compound, symmetry, method, result
ZrI2, R3m, r²SCAN, effective mass of electrons 0.57 m0
YPt2Ga2, I4/mmm, r²SCAN, spectral bandwidth of optical hyperbolicity 0.00 eV; chroma √(a*² + b*²) 27; CIELAB lightness 82; color coordinate a* 6; CIELAB b* 27; minimum ħω_p over polarizations 5.33 eV
DySI, Pmmn, r2SCAN+D4, static ε_r 8.9
Li₂ZnGeO₄, Pc, r2SCAN+rVV10, density 4.21 g/cm3; energy relative to competing phases -21 meV/atom; cohesive energy E_c 4.62 eV atom⁻¹
TiMoO2(PO4)2, C2/c, r2SCAN+rVV10, dn_avg/dP 17.32 10⁻³ per GPa; largest stress-optical coefficient 15.77 per TPa; largest longitudinal-mode acousto-optic figure of merit 59.4 10⁻¹⁵ s³/kg; maximum Brillouin figure of merit n⁷p²/(ρv) 589 10⁻⁹ m² s/kg
LaLuO₂Te, P4/nmm, HSE, calculated smallest direct gap 2.75 eV
RbAu, Pm3̄m, r2SCAN+rVV10, "m*_DOS,e 0.64 m0; minimum directional electron effective mass 0.25 m0; heaviest principal electron mass 0.25 m0; CB to CB+1 separation ΔE at the CBM k-point 4.50 eV; hole density-of-states effective mass 0.16 m0; lowest hole effective mass in any crystal direction 0.17 m0"
Cs2PdTeSe, Imm2, r2SCAN+rVV10, maximum phonon frequency ω_max at the Gamma point (no NAC) 213 cm⁻¹; differential Raman cross-section per unit volume of the most intense peak above 50 cm⁻¹ 576.6 10⁻⁹ per cm and steradian; Raman efficiency summed over all non-longitudinal modes above 50 cm⁻¹ 2303.1 10⁻⁹ per cm and steradian; area of the strongest Raman peak normalized to the total area above 50 cm⁻¹ (LO phonons omitted) 25 %